Calculated properties

* AlN, interstitial carbon atom (C_i), defect charge -2, conc. 1E20 cm-3, w/o free-carrier scattering, directional avg.: HSE06 (partly with r²SCAN force constants) + T-matrix and Boltzmann transport (remark: the same calculation in r2SCAN missed its lab check on dopants that give free carriers; the defect's scattering is probably a little low; from a small supercell, whose images affect the defect strongly) κph at T = 200 K 199 W/(m·K), κph at T = 400 K 109 W/(m·K), κph at T = 600 K 78.7 W/(m·K)
* 4H-SiC [P63mc], Zn on Si's site, 4H polytype, hexagonal (h) Si site, neutral, 2 unpaired electrons, 1e20 defects/cm³, averaged over directions: PBEsol (partly with r²SCAN force constants) + T-matrix and Boltzmann transport (remark: the same calculation in r2SCAN missed its lab check; leaves out scattering by the defect's spin or reorientation; rough, as its electronic state depends on the k-points; sensitive to a small gap between the defect's levels) κph at T = 200 K 275 W/(m·K), κph at T = 400 K 122 W/(m·K), κph at T = 600 K 83.9 W/(m·K)
* C [Fd-3m], interstitial Zn, charge -1, 1 unpaired electron, no free-carrier scattering, 1e20 defects/cm³: HSE06 (partly with r²SCAN force constants) + T-matrix and Boltzmann transport (remark: the same calculation in r2SCAN missed its lab check on dopants that give free carriers; leaves out scattering by the defect's spin or reorientation; from a small supercell, whose images affect the defect strongly) κph at T = 200 K 859 W/(m·K), κph at T = 400 K 420 W/(m·K), κph at T = 600 K 372 W/(m·K)